Calculated properties

| crystal | space group | theory | result |
|---|---|---|---|
| Sn2AuFe | P-3m1, No. 164 | r²SCAN | d_NN(Fe–Au) 2.64 angstrom; d_NN(Fe–Sn) 2.72 angstrom |
| Ni2SrP2 | P4/nmm, No. 129 | r²SCAN | reflectance at 450 nm 30 %; reflectance at 550 nm 40 %; reflectance at 633 nm 53 %; reflectance at 650 nm 54 % |